We ran GGA-PBEsol on Ta<sub>3</sub>NbMn<sub>2</sub> intermetallic (space group P4/mmm) and found that its softest optical mode frequency at q = 0 (negative if unstable) is 77.73 cm^-1.

When Ir<sub>2</sub>Pd<sub>3</sub> intermetallic (space group R-3m) is calculated with SevenNet-l3i5 (machine-learned potential), the softest optical mode frequency at q = 0 (negative if unstable) is 49.01 cm^-1.

We ran GGA-PBEsol on TaOsSb (space group F-43m) and found that its softest optical mode frequency at q = 0 (negative if unstable) is 160.8 cm^-1.

When yttrium copper arsenide (YCu<sub>4</sub>As<sub>2</sub>) (space group P4<sub>2</sub>/mnm) is calculated with PET-OMAD-S (machine-learned potential), the softest optical mode frequency at q = 0 (negative if unstable) is 79.38 cm^-1.

We ran GGA-PBEsol on Ba3TcO6 (space group C2/m) and found that its softest optical mode frequency at q = 0 (negative if unstable) is 72.02 cm^-1.

When NiCuAl<sub>4</sub> intermetallic (space group P-3m1) is calculated with MACE-MPA-0 (machine-learned potential), the softest optical mode frequency at q = 0 (negative if unstable) is 59.87 cm^-1.

When cobalt gallium germanide (Co<sub>2</sub>GaGe<sub>2</sub>) (space group P-3m1) is calculated with MACE-MPA-0 (machine-learned potential), the softest optical mode frequency at q = 0 (negative if unstable) is 116.3 cm^-1.

We ran PET-OMAD-S (machine-learned potential) on AsP<sub>5</sub>Y<sub>6</sub> (space group C2/m) and found that its softest optical mode frequency at q = 0 (negative if unstable) is 122.1 cm^-1.

When IrRh<sub>2</sub>In<sub>3</sub> intermetallic (space group Cmmm) is calculated with PET-OMat-S (machine-learned potential), the softest optical mode frequency at q = 0 (negative if unstable) is 77.67 cm^-1.

We ran GGA-PBEsol on PdAuAg4 (space group C2/m) and found that its softest optical mode frequency at q = 0 (negative if unstable) is 90.37 cm^-1.

We ran MEAM (force field) on MnFe2Ni (space group P3m1) and found that its softest optical mode frequency at q = 0 (negative if unstable) is 85.22 cm^-1.

We ran PET-OMat-S (machine-learned potential) on SrRh2SiGe (space group P4/nmm) and found that its softest optical mode frequency at q = 0 (negative if unstable) is 74.82 cm^-1.